DFT results

[DFT (r2SCAN)] V4CrCo (P4/mmm): reflectance (450 nm) = 56 %, reflectance (550 nm) = 58 %, reflectance (633 nm) = 59 %, reflectance (650 nm) = 60 %
[DFT (r2SCAN)] PdAg4Sn (C2/m): elastic constant (C11) = 139 GPa, elastic constant (C12) = 87.5 GPa, elastic constant (C13) = 86.9 GPa, elastic constant (C22) = 127 GPa, elastic constant (C23) = 90.6 GPa, elastic constant (C33) = 172 GPa
[r2SCAN+U] CoCrF5 (Immm): mean electron effective mass = 2.40 m_e
[DFT (r2SCAN)] Na4InNp3N8 (C2/m): formation energy = -0.9 eV/atom
[r2SCAN+rVV10 shifted to the HSE06 gap] C9H9N3O4 (P-1): refractive index at long wavelengths = 1.68, electronic permittivity = 2.84, refractive index at 589 nm = 1.72, birefringence at long wavelengths = 0.316, birefringence at 589 nm = 0.347, Abbe number = 31
[DFT (r2SCAN)] Ag3SnP7 (P21/m): gap slope with pressure = -7.6 meV/GPa, calculated gap slope with log volume = 0.55 eV, calculated least direct gap slope with log volume = 0.26 eV, hydrostatic bulk modulus = 72.6 GPa
[DFT (r2SCAN)] La2MgAu4Sn (P-3m1): colour CIELAB (L*) = 78, colour CIELAB (a*) = 0.00, colour CIELAB (b*) = 8, colour CIELAB (C*) = 8
[DFT (r2SCAN)] AgCo2Te4 (Fd-3m): field gradient Vzz (Ag) = 0.00 ×10²¹ V/m², field gradient Vzz (Co) = -0.70 ×10²¹ V/m², field gradient's asymmetry (Co) = 0.00, quadrupole coupling size (Co) = 7.13 MHz, highest NQR line (Co) = 1.53 MHz, field gradient Vzz (Te) = 5.28 ×10²¹ V/m²
[DFT (r2SCAN)] CaTcIrSi2 (I-4m2): resistivity times mean free path along worst axis = 97.1 ×10⁻¹⁶ Ω m²
[DFT (r2SCAN)] Mn3Ir (Pmmn): electrons per atom (filled shells, Mn 3d) = 5.6, band centre from the Fermi level (filled shells, Mn 3d) = -3.25 eV, electrons per atom (filled shells, Ir 5d) = 8.2, band centre from the Fermi level (filled shells, Ir 5d) = -3.14 eV
[r2SCAN+U] CoSc2SnO6 (R3): bulk over shear modulus = 2.50, longitudinal sound speed = 7.28 km/s, transverse sound speed = 3.72 km/s, mean sound speed = 4.16 km/s, Debye temperature = 548 K, minimum lattice thermal conductivity = 1.6 W/(m K)
[DFT (r2SCAN)] Na3Y2PuS6 (C2/m): sizes of spin moments (with spin-orbit coupling, Pu) = 4.55 μB, net spin moment (with spin-orbit coupling) = 4.86 μB per formula unit
[hybrid DFT (HSE06)] K2BrF8 (C2/m): calculated band gap = 3.9 eV
[DFT (r2SCAN)] MgPd3Ga2 (P4/mmm): width of hyperbolic range = 0.00 eV, mean interband ε2 from 800 to 2500 nm = 24
[r2SCAN+SOC] C6H6ONBr (P21): valence spin splitting = 13 meV, valence spin splitting coefficient α = 0.09 eV Å, conduction spin splitting = 1 meV
[r2SCAN+U] KScPuCl6 (P-31c): quadrupole coupling size (Sc) = 4.29 MHz, highest NQR line (Sc) = 0.909 MHz, field gradient Vzz (Cl) = -4.40 ×10²¹ V/m², field gradient's asymmetry (Cl) = 0.90, quadrupole coupling size (Cl) = 8.69 MHz, highest NQR line (Cl) = 4.89 MHz
[r2SCAN+rVV10 shifted to the HSE06 gap] Tc2Br3F3 (P2/c): refractive index at 589 nm (nearly perpendicular to the bc plane) = 2.25, refractive index at 589 nm (along b) = 2.48, refractive index at 589 nm (at 3° from c) = 2.62
[DFT (r2SCAN)] Mg2BiS (R-3m): permittivity at 633 nm (ε1) = 1.6, permittivity at 633 nm (ε2) = 8.8
[hybrid DFT (HSE06)] Sr3Ca2Bi4 (P21/c): calculated band gap = 0.3 eV
[DFT (r2SCAN)] SrYPd4In2 (P-6m2): elastic constant (C11) = 138 GPa, elastic constant (C12) = 74.5 GPa, elastic constant (C13) = 42.9 GPa, elastic constant (C33) = 84.2 GPa, elastic constant (C44) = 26.6 GPa
[r2SCAN+rVV10] CdBeTe2 (P-4m2): formation energy = -0.4 eV/atom
[DFT (r2SCAN)] MgRu2Ga2 (P4/mbm): interband ε2 (0.5 eV) = 15, interband ε2 (0.75 eV) = 27, interband ε2 (1 eV) = 34, interband ε2 (1.25 eV) = 29, interband ε2 (1.5 eV) = 29, interband ε2 (2 eV) = 25
[DFT (r2SCAN)] Zr4Ni2S (C2/m): resistivity times mean free path along worst axis = 27.8 ×10⁻¹⁶ Ω m²
[DFT (r2SCAN)] La3Rh3Ga (Cmcm): mean Bader charge (La) = 1.30 e, mean Bader charge (Rh) = -1.29 e, mean Bader charge (Ga) = -0.03 e